An In atom (bonded to 5 O; 3.17 Å from the defect) at interstitial H (charge -1; as a hydroxyl; nearest metals Zn at 2.1 Å, Ga at 2.3 Å, Ga at 2.5 Å, In at 2.9 Å and In at 3.2 Å) in amorphous InGaZnO4 quenched at 270 K/ps was studied in r²SCAN (remark: such values missed their lab check, which had only other elements; a learned potential made the glass; metals trap two of the electrons, and in HSE06 such forms are almost never as stable as charge +1; includes a lasting rearrangement of the glass), where its ¹¹⁵In quadrupole coupling C_Q (eQV_zz/h) equals 254 MHz and its quadrupole asymmetry parameter η equals 0.69.

An In atom (bonded to 6 O; 3.49 Å from the defect) at an O vacancy (charge +2; the missing O was bonded to 2 In and 2 Ga; nearest metals In at 2.2 Å, Ga at 2.2 Å, Ga at 2.3 Å, In at 2.4 Å and In at 3.0 Å) in amorphous indium gallium zinc oxide with an atomic ratio of In:Ga:Zn = 3:2:1 was studied in HSE06 on r²SCAN geometries (remark: such values missed their lab check, which had only other elements; a learned potential made the glass; includes a lasting rearrangement of the glass), where its ¹¹⁵In quadrupole coupling C_Q (eQV_zz/h) equals -188 MHz.

An In atom (with a share of the trapped electrons; neighbours O at 2.05, 2.14, 2.15 and 2.37 Å; nearest metal In at 2.82 Å; 5.1 Å from the defect) at interstitial H (charge -1; as a hydroxyl; nearest metals Zn at 2.3 Å, In at 2.4 Å, In at 2.7 Å, In at 2.8 Å and In at 3.0 Å) in amorphous indium gallium zinc oxide with an atomic ratio of In:Ga:Zn = 3:1:2 was studied in LAK on r²SCAN geometries (remark: such values missed their lab check, which had only other elements; a learned potential made the glass; metals trap two of the electrons, and in HSE06 such forms are almost never as stable as charge +1; includes a lasting rearrangement of the glass), where its ¹¹⁵In quadrupole coupling C_Q (eQV_zz/h) equals -357 MHz and its quadrupole asymmetry parameter η equals 0.20.

An In atom (bonded to 6 O at 2.03 to 2.36 Å) in am-In2O3 (defect-free, quenched sample 2) was studied in r²SCAN with semicore states (remark: such values missed their lab check, which had only other elements; a learned potential made the glass), where its ¹¹⁵In quadrupole coupling C_Q (eQV_zz/h) equals 189 MHz.

Within LAK on r²SCAN geometries, an In atom (bonded to 5 O and 1 H; to 5 O without the defect; 2.23 Å from the defect) at an O vacancy holding two H (charge 0; as two H on metals; the missing O was bonded to 4 In; nearest metals In at 2.2 Å, In at 2.2 Å, In at 2.2 Å, In at 2.3 Å and In at 3.7 Å) in amorphous In-Ga-Zn oxide (In:Ga:Zn = 4:1:1) (remark: such values missed their lab check, which had only other elements; a learned potential made the glass; includes a lasting rearrangement of the glass; the sign means little, as η is near 1) is found to have a ¹¹⁵In quadrupole coupling C_Q (eQV_zz/h) of -208 MHz.

An In atom (bonded to 4 O at 2.02 to 2.18 Å) in amorphous indium gallium zinc oxide with an atomic ratio of In:Ga:Zn = 5:1:3 (defect-free, quenched sample 3) was studied in r²SCAN with semicore states (remark: such values missed their lab check, which had only other elements; a learned potential made the glass), where its ¹¹⁵In quadrupole coupling C_Q (eQV_zz/h) equals -308 MHz.

Within HSE06 on r²SCAN geometries, an In atom (bonded to 5 O; to 6 O without the defect; 2.66 Å from the defect) at an O vacancy (charge 0; the missing O was bonded to 1 In and 2 Ga; nearest metals Ga at 1.6 Å, Ga at 1.6 Å, In at 2.7 Å, Ga at 3.2 Å and Zn at 3.3 Å) in amorphous indium gallium zinc oxide with an atomic ratio of In:Ga:Zn = 2:1:2 (remark: such values missed their lab check, which had only other elements; a learned potential made the glass) is found to have a ¹¹⁵In quadrupole coupling C_Q (eQV_zz/h) of 299 MHz.

Within LAK on r²SCAN geometries, an In atom (bonded to 5 O; 3.14 Å from the defect) at an O vacancy holding one H (charge +1; as H on metal; the missing O was bonded to 2 In and 1 Zn; nearest metals In at 2.0 Å, Zn at 2.1 Å, In at 2.2 Å, In at 3.1 Å and Zn at 3.7 Å) in amorphous In-Zn oxide (In:Zn = 1:1) (remark: such values missed their lab check, which had only other elements; a learned potential made the glass) is found to have a ¹¹⁵In quadrupole coupling C_Q (eQV_zz/h) of -234 MHz.

An In atom (bonded to 6 O; 3.66 Å from the defect) at an O vacancy holding two H (charge 0; as two H on metals; the missing O was bonded to 3 In and 1 Ga; nearest metals Ga at 1.8 Å, In at 2.3 Å, In at 2.7 Å, In at 2.7 Å and In at 3.4 Å) in amorphous indium gallium zinc oxide with an atomic ratio of In:Ga:Zn = 3:1:1 was studied in HSE06 on r²SCAN geometries (remark: such values missed their lab check, which had only other elements; a learned potential made the glass), where its ¹¹⁵In quadrupole coupling C_Q (eQV_zz/h) equals -150 MHz.

Within HSE06 on r²SCAN geometries, an In atom (bonded to 5 O at 2.02 to 2.22 Å) in amorphous indium gallium zinc oxide with an atomic ratio of In:Ga:Zn = 2:1:1 (defect-free, quenched sample 6) (remark: such values missed their lab check, which had only other elements; a learned potential made the glass) is found to have a ¹¹⁵In quadrupole coupling C_Q (eQV_zz/h) of 328 MHz.

Within r²SCAN, an In atom (bonded to 6 O at 2.02 to 2.37 Å) in amorphous In-Ga-Zn oxide (In:Ga:Zn = 1:3:6) (defect-free, quenched sample 3) (remark: such values missed their lab check, which had only other elements; a learned potential made the glass) is found to have a ¹¹⁵In quadrupole coupling C_Q (eQV_zz/h) of -299 MHz and a quadrupole asymmetry parameter η of 0.20.

Within r²SCAN, an In atom (bonded to 6 O; 2.85 Å from the defect) at interstitial H (charge +1; as a hydroxyl; nearest metals Zn at 2.3 Å, Zn at 2.4 Å, In at 2.7 Å, In at 2.8 Å and Ga at 2.9 Å) in amorphous In-Ga-Zn oxide (In:Ga:Zn = 4:2:3) (remark: such values missed their lab check, which had only other elements; a learned potential made the glass; the structure isn't a minimum in HSE06; includes a lasting rearrangement of the glass) is found to have a ¹¹⁵In quadrupole coupling C_Q (eQV_zz/h) of 207 MHz and a quadrupole asymmetry parameter η of 0.38.